Simulation summary

[r2SCAN+rVV10 with HSE06 band edges] HHgNO4 (P2_1/c), point defect Ag_Hg, μi fixed by the host's decomposition phases: E_form (EF at midgap) = 0.52 eV
[r2SCAN+U] monoclinic La2MnNiO6, (10-1)-oriented surface, top layer O, then O and O: surface energy γ = 1.48 J m-2
[r2SCAN with HSE06 band edges] monoclinic O2Zr, point defect N_O, 4e (0.05, 0.76, 0.02) (remark: further charges may be stable): unpaired electron count at charge +3 = 0.00, unpaired electron count at charge +2 = 1, unpaired electron count at charge +1 = 0.00, unpaired electron count at charge -1 = 0.00
[r2SCAN+rVV10 with HSE06 band edges] CdGa4Sb4Se (R3m), Sb vacancy, site 3a at 0 0 0.95, in the growth that favours it most (remark: further charges may be stable): formation energy (charge +3, Fermi level at VBM) = 2.81 eV, formation energy (charge +2, Fermi level at VBM) = 2.76 eV, formation energy (charge +1, Fermi level at VBM) = 2.36 eV, formation energy (charge 0, Fermi level at VBM) = 2.22 eV, formation energy (charge -1, Fermi level at VBM) = 2.40 eV, formation energy (charge -2, Fermi level at VBM) = 3.19 eV
[r2SCAN with HSE06 band edges] AgO4VZn (I-4), point defect F_O, μi fixed by the host's decomposition phases: E_form (EF at midgap) = 1.31 eV
[r2SCAN+rVV10] Ba2Se4Ti (P2_1/m), (10-1)-oriented surface, top layer Ba, then Se: surface energy γ = 0.38 J m-2
[r2SCAN with HSE06 band edges] YP5O14 (C2/c), S on O's site, site 8f at 0.08 0.07 0.09 (remark: further charges may be stable): unpaired electron count at charge +2 = 0.00, unpaired electron count at charge +1 = 1, unpaired electron count at charge 0 = 0.00
[HSE06] beta-O6P2Zn, (100)-oriented surface, top layer a half layer of O, then O and 2 P, from the bulk band edges: ionization potential = 11.56 eV
[r2SCAN+rVV10] BaIrSi (P4/nmm), (001)-oriented surface, top layer Ba, then Si: work of cleavage = 39.7 meV/Å², tensile surface stress τ averaged over in-plane directions = 0.0 N/m
[r2SCAN] AsCdGeP (Cc), (010)-oriented surface, top layer CdAs, then Ge, from the bulk band edges: conduction band minimum below the vacuum level = 4.47 eV
[HSE06] anatase TiO2 (I41/amd), Al on Ti's site: (3+/2+) defect level above the top of the valence band = 0.83 eV, (3+/2+) defect level below the bottom of the conduction band = 2.84 eV
[r2SCAN with HSE06 band edges] Ca3O8P2 (R-3m), point defect Y_Ca, Wyck. 3a, frac. coords. 0 0 0 (remark: further charges may be stable): unpaired electron count at charge +1 = 0.00, unpaired electron count at charge 0 = 1